Task: estimate the r2SCAN result for triclinic CuCd<sub>2</sub>V<sub>2</sub>O<sub>8</sub> (P-1, triclinic).
Answer: V/N 13.1 Å³/atom

Task: estimate the r2SCAN+rVV10 result for monoclinic NaPbBiS<sub>3</sub> (P2<sub>1</sub>/m, monoclinic).
Answer: V/N 24.5 Å³/atom

Task: estimate the r2SCAN result for orthorhombic HfPd<sub>3</sub>Pt<sub>4</sub> (Immm, orthorhombic).
Answer: V/N 15.6 Å³/atom

Task: estimate the r2SCAN+rVV10 result for HoPaSe4 (C2/m).
Answer: V/N 29.8 Å³/atom

Q: What does r2SCAN+rVV10 give for CdBeTe2 (Pmc21)?
A: The V/N is 28.0 Å³/atom.

Q: What does r2SCAN give for monoclinic LaY<sub>2</sub>Cu<sub>4</sub>Ga<sub>2</sub> (C2/m, monoclinic)?
A: The V/N is 19.5 Å³/atom.

Task: estimate the r2SCAN+rVV10 result for monoclinic FrAlPo<sub>2</sub> (C2/c, monoclinic).
Answer: V/N 43.2 Å³/atom

Task: estimate the r2SCAN+rVV10 result for triclinic C<sub>12</sub>H<sub>17</sub>Cl<sub>2</sub>N<sub>2</sub>O<sub>3</sub>Re (P1, triclinic).
Answer: V/N 10.3 Å³/atom

Q: What does r2SCAN give for orthorhombic Sc<sub>2</sub>AgSi<sub>3</sub> (Fmmm, orthorhombic)?
A: The V/N is 17.6 Å³/atom.

Task: estimate the r2SCAN+U result for monoclinic La<sub>4</sub>CuNiO<sub>8</sub> (C2/m, monoclinic).
Answer: V/N 13.6 Å³/atom

Q: What does r2SCAN give for hexagonal Y<sub>4</sub>MnOSe<sub>6</sub> (P6<sub>3</sub>mc, hexagonal)?
A: The V/N is 21.8 Å³/atom.

Task: estimate the r2SCAN+rVV10 result for monoclinic C<sub>10</sub>H<sub>10</sub>O<sub>12</sub>Zn<sub>2</sub> (P2<sub>1</sub>/c, monoclinic).
Answer: V/N 9.9 Å³/atom